First-principles data

Calculations on ordered ScSe0.5Te0.5 (space group R-3m) with MACE-MPA-0 (machine-learned potential) yield a volume of 23.1 Å³/atom.

With r²SCAN, we obtain for AgKSe (space group P4/nmm) a frequency of the lowest Γ-point optical mode (negative values denote imaginary frequencies) of 41.58 cm^-1.